When Si₃Sb₄ in P6₃/m, #176 is calculated with r2SCAN, the E_f is 0.42 eV per atom.
We ran PBEsol+D3(BJ) on Li₂AgBiI₆ in R3, #146 and found that its direction-averaged hole mass mh (harmonic mean) is 1.726 m_e.
We ran LDA on In₃SbSe₂ in I4/mmm, #139 (+2.4% uniaxial strain along [110]) and found that its atomic volume is 25.2 Å3/atom.
We ran PET-MAD-S 1.6 (machine-learned potential) on GaAl2P2As in I-4m2 and found that its softest optical mode frequency at q = 0 (negative if unstable) is 98.33 cm-1, its direction-averaged lattice contribution to the thermal conductivity at room temperature is 44.05 W/mK, its lattice contribution to the thermal conductivity normal to the c axis at room temperature is 50.19 W/mK and its average lattice thermal conductivity of the isotopically pure crystal at room temperature is 45.16 W/mK.
We ran HSE06 on In7NP6 in I-4m2 (remark: without LO-TO splitting) and found that its highest-frequency Γ mode without LO–TO splitting is 417 cm-1.
We ran evGW0@r²SCAN on Ba₂Nb₂O₇ in C2/m, #12 (-3% uniaxial strain along [010]) and found that its calculated lowest direct bandgap is 5.930 eV.
We ran PBEsol on GaAlInB₂N₅ in Cm, #8 (-2.4% biaxial strain in the (001) plane) and found that its atomic volume is 9.1 Å3/atom.
When SrPb₃S₄ in R3̄m, #166 (-1% uniaxial strain along [1-100]) is calculated with mBEEF, the calculated lowest direct bandgap is 1.450 eV.
We ran rVV10 on ordered HgS₀.₆Te₀.₄ in I4̄m2, #119 and found that its E_f is -0.10 eV per atom.
When Ga₅AlP₄As₂ in P3m1, #156 (-2% uniaxial strain along [11-20]) is calculated with r2SCAN, the atomic volume is 21.1 Å3/atom.
When ordered Ta₀.₅Nb₂.₅Co in I4/mmm, #139 is calculated with PET-OMat-S (machine-learned potential) (remark: without LO-TO splitting), the highest-frequency Γ mode without LO–TO splitting is 222 cm-1.
We ran PBEsol on ordered Cd₀.₂₅Hg₀.₅Zn₀.₂₅Te₀.₇₅S₀.₂₅ in Pm, #6 and found that its E_f is -0.27 eV per atom.